Task: estimate the HSE result for tetragonal Zn2GeTe4 [I-42m, tetragonal] (+0.75% [100] uniaxial strain).
Answer: calculated band gap 1.36 eV

Task: estimate the LDA result for orthorhombic In2AlBAs4 [Amm2, orthorhombic] (biaxially strained by +1.5% in the (001) plane).
Answer: calculated band gap 0.00 eV

Task: estimate the HSE result for rhombohedral Be2Mg2Se3Te [R3m, rhombohedral] (+2% [1-100] uniaxial strain).
Answer: calculated band gap 1.95 eV

Task: estimate the r2SCAN+rVV10 result for YAgNiGe2 [I-4m2].
Answer: calculated band gap 0.00 eV